Computed values

r2SCAN meta-GGA predicts that Ca2 K2 O7 Si2 [#162] has an electronic permittivity by r2SCAN of 2.80.
r2SCAN meta-GGA predicts that Dy1 Na1 S2 [#166] has an electronic permittivity by r2SCAN of 4.85.